1. La4CeTh3N8 in No. 166: DFT-r2SCAN cell volume per atom 17.8 Å³/atom
2. Ba3Ag2Sn2 in C2/m: DFT-r2SCAN cell volume per atom 35.7 Å³/atom
3. PtRhTe2 in Amm2: DFT-r2SCAN cell volume per atom 22.9 Å³/atom
4. Ca4FeAl5Si6O24(OH)2 in No. 6: r2SCAN+U cell volume per atom 10.4 Å³/atom
5. RbLiSeF6 in No. 149: DFT-r2SCAN cell volume per atom 16.6 Å³/atom
6. CaIr4Ge6 in No. 121: DFT-r2SCAN cell volume per atom 17.8 Å³/atom
7. Ba2AuZn in R3m: r2SCAN+rVV10 cell volume per atom 38.8 Å³/atom
8. BaAuPuS3 in No. 63: DFT-r2SCAN cell volume per atom 25.0 Å³/atom
9. Na3CoSn3S8 in No. 166: DFT-r2SCAN cell volume per atom 21.6 Å³/atom
10. Li3Cd2RhO6 in No. 12: DFT-r2SCAN cell volume per atom 10.8 Å³/atom
11. BaZnP in No. 12: r2SCAN+rVV10 cell volume per atom 27.2 Å³/atom
12. TlAlTe2 in I4/mcm: r2SCAN+rVV10 cell volume per atom 31.0 Å³/atom